DFT results

With CCSD(T)//PBE0-D3(BJ), we obtain for the gas-phase reaction BaEt2 → BaEt + Et (remark: not checked against measurements) a bond dissociation enthalpy, ΔH_298 of 175.6 kJ mol⁻¹.